Calculated properties

RuGaCl6 [R-3] by r2SCAN-L → magnetic moment per atom 0.1 μB/atom